First-principles data

rhombohedral TiSiC2 in R3m, #160 by GGA-PBEsol (remark: without LO-TO splitting) -> highest optical phonon frequency at Γ 755 cm⁻¹
tetragonal Ta4AlSi in I422, #97 by r2SCAN meta-GGA -> average DOS within approximately ±0.2 eV of the Fermi level 0.574 states/eV per atom, ħω_p (directional average) 3.870 eV, ωp (basal plane) 3.027 eV, Drude plasma frequency for light polarized along c 5.159 eV, ρ × λ (directional average) 13.97 10⁻¹⁶ Ω m², in-plane ρλ product 20.36 10⁻¹⁶ Ω m²